Calculated properties

Calculations on AgF5Ge (C2/c, No. 15) with r2SCAN yield a mean atomic volume of 15 Å^3/atom.
With r2SCAN, we obtain for C5ScW3Zr (Pmn21, No. 31) a mass per unit volume of 11.24 g/cm3, a formation energy ΔEcp relative to the most competing phases of 22 meV/atom, a cohesion energy of 7.61 eV atom⁻¹ and a density of states at the Fermi energy of 0.34 per eV per atom.
Calculations on 1T-CrS2 with r²SCAN+rVV10 yield a mean atomic volume of 17 Å^3/atom.
With r2SCAN, we obtain for CsPr3Ru4Ir4Sn2Si6 (P-4m2) a shear modulus of 54 GPa and a Young's modulus of 133 GPa.